* amorphous InGaZnO4 (cooled at 270 K/ps), O atom (bonded to 3 In and 1 Ga; 2.97 Å from the defect) at interstitial H (charge -1; as a hydroxyl; nearest metals Ga at 2.5 Å, Ga at 2.6 Å, Zn at 2.6 Å, In at 2.7 Å and Ga at 2.8 Å): r²SCAN (remark: such values missed their lab check; a learned potential made the glass; it may ionize in a larger cell; metals trap two of the electrons, and in HSE06 such forms are almost never as stable as charge +1; includes a lasting rearrangement of the glass) ¹⁷O NMR quadrupolar coupling parameter C_Q -3.25 MHz, η_Q 0.87
* amorphous-phase Ga2O3, O atom (bonded to 4 Ga; 2.38 Å from the defect) at an O vacancy holding two H (charge +2; as one H on metal and a hydroxyl; the missing O was bonded to 3 Ga; nearest metals Ga at 1.8 Å, Ga at 1.9 Å, Ga at 2.2 Å, Ga at 2.8 Å and Ga at 2.9 Å): LAK on r2SCAN geometries (remark: such values missed their lab check; a learned potential made the glass) ¹⁷O NMR quadrupolar coupling parameter C_Q 3.57 MHz
* amorphous In-Zn oxide (In:Zn = 1:5), O atom (bonded to 1 In and 3 Zn; 3.94 Å from the defect) at interstitial H (charge -1; as a hydroxyl; nearest metals Zn at 2.3 Å, Zn at 2.3 Å, Zn at 2.6 Å, Zn at 2.7 Å and Zn at 2.9 Å): HSE06 on r2SCAN geometries (remark: such values missed their lab check; a learned potential made the glass; it may ionize in a larger cell; metals trap two of the electrons, and in HSE06 such forms are almost never as stable as charge +1) ¹⁷O NMR quadrupolar coupling parameter C_Q 2.76 MHz
* amorphous In-Zn oxide (In:Zn = 1:3), O atom (bonded to 1 In and 3 Zn; 3.30 Å from the defect) at an O vacancy (charge +2; the missing O was bonded to 3 In and 1 Zn; nearest metals Zn at 1.7 Å, In at 2.6 Å, In at 2.7 Å, In at 2.8 Å and Zn at 3.2 Å): HSE06 on r2SCAN geometries (remark: such values missed their lab check; a learned potential made the glass; includes a lasting rearrangement of the glass) ¹⁷O NMR quadrupolar coupling parameter C_Q -2.28 MHz
* a-In–Ga–Zn–O with cation ratio In:Ga:Zn = 2:1:1, O atom (bonded to 1 In and 2 Ga; 3.16 Å from the defect) at an O vacancy (charge +2; the missing O was bonded to 1 In, 1 Ga and 2 Zn; nearest metals Zn at 1.9 Å, In at 2.4 Å, Zn at 2.8 Å, Ga at 2.8 Å and Ga at 3.6 Å): r²SCAN (remark: such values missed their lab check; a learned potential made the glass; includes a lasting rearrangement of the glass) ¹⁷O NMR quadrupolar coupling parameter C_Q 5.53 MHz, η_Q 0.42
* a-In–Ga–Zn–O with cation ratio In:Ga:Zn = 1:2:1, O atom (bonded to 1 In and 2 Ga; 3.93 Å from the defect) at an O vacancy holding one H (charge +1; as H on metal; the missing O was bonded to 1 Ga and 3 Zn; nearest metals Zn at 1.7 Å, Zn at 1.9 Å, Zn at 2.1 Å, Ga at 2.7 Å and In at 3.5 Å): HSE06 on r2SCAN geometries (remark: such values missed their lab check; a learned potential made the glass) ¹⁷O NMR quadrupolar coupling parameter C_Q 4.75 MHz
* non-crystalline In-Ga oxide of metal composition In:Ga = 1:1, O atom (bonded to 1 In and 2 Ga at 1.87 to 2.20 Å), defect-free, quenched sample 4: r2SCAN with semicore states (remark: such values missed their lab check; a learned potential made the glass) ¹⁷O NMR quadrupolar coupling parameter C_Q 3.57 MHz
* a-In–Ga–Zn–O with cation ratio In:Ga:Zn = 3:1:2, O atom (bonded to 3 In and 1 Zn at 2.04 to 2.19 Å), defect-free, quenched sample 7: HSE06 on r2SCAN geometries (remark: such values missed their lab check; a learned potential made the glass) ¹⁷O NMR quadrupolar coupling parameter C_Q -1.69 MHz